Simulation summary

| Formula | Space group | Functional | Bulk over shear modulus | Longitudinal sound speed [km/s] | Transverse sound speed [km/s] | Mean sound speed [km/s] | Debye temperature [K] | Minimum lattice thermal conductivity [W/(m K)] |
|---|---|---|---|---|---|---|---|---|
| BaAsS2 | P2_1/c | r²SCAN+rVV10 | 2.18 | 3.63 | 1.93 | 2.16 | 213 | 0.46 |